DFT results

Sc₂Au₃Ga₅ (space group No. 36) / r²SCAN / minimum gold–gallium bond distance d_min: 2.53 Å / minimum scandium–gold bond distance d_min: 2.81 Å / minimum scandium–gallium bond distance d_min: 2.90 Å